HfO₄Zr [Pc], tungsten-on-hafnium substitution next to a lanthanum-on-zirconium substitution, polar orthorhombic phase, Hf and Zr in alternate (001) planes, charge -3, spin 1, about C1 symmetry, nucleus: O with 2 Zr at 2.14 to 2.22 Å, 1 W at 2.21 Å and 1 Hf at 2.24 Å, 2.21 Å from the atom with the most spin by HSE06 → isotropic hyperfine parameter a for ¹⁷O -3.55 MHz, ¹⁷O anisotropic hfi parameter (A∥ − a)/2 2.10 MHz, ¹⁷O quadrupolar coupling constant C_Q 1.33 MHz, electric field gradient asymmetry parameter 0.79, spin-up minus spin-down electron count in the atom's Voronoi cell 0.072 electrons, atomic s spin population ρ_s (PAW sphere) 0.001 electrons
α-Al2O3 [R-3c], Pd on Al's site, charge 0, spin 1/2, about C1 symmetry, nucleus: O with 3 Al at 1.80 to 1.92 Å and 1 Pd at 2.10 Å, 2.1 Å from the atom with the most spin by r2SCAN on HSE06 geometries (remark: in a test radical the isotropic part was over 25% off the all-electron value) → isotropic hyperfine parameter a for ¹⁷O -85.4 MHz, ¹⁷O anisotropic hfi parameter (A∥ − a)/2 -24.7 MHz
monoclinic ZrO2 [P21/c], Os on Zr's site, charge +2, spin 1, about C1 symmetry, nucleus: O with 1 Os at 1.98 Å and 2 Zr at 2.13 Å, 1.98 Å from the atom with the most spin by PBEsol on HSE06 geometries → isotropic hyperfine parameter a for ¹⁷O -3.47 MHz, ¹⁷O anisotropic hfi parameter (A∥ − a)/2 -3.60 MHz, ¹⁷O quadrupolar coupling constant C_Q -5.00 MHz, spin-up minus spin-down electron count in the atom's Voronoi cell 0.060 electrons
m-HfO₂, vacant oxygen site next to a niobium-on-hafnium substitution, charge -1, spin 1, on the O site with 4 Hf at a mean 2.20 Å, about C1 symmetry, nucleus: O with 3 Hf at 2.14 to 2.17 Å and 1 Nb at 2.24 Å, 2.24 Å from the atom with the most spin by PBEsol on HSE06 geometries → isotropic hyperfine parameter a for ¹⁷O 1.37 MHz, ¹⁷O anisotropic hfi parameter (A∥ − a)/2 1.91 MHz, spin-up minus spin-down electron count in the atom's Voronoi cell 0.070 electrons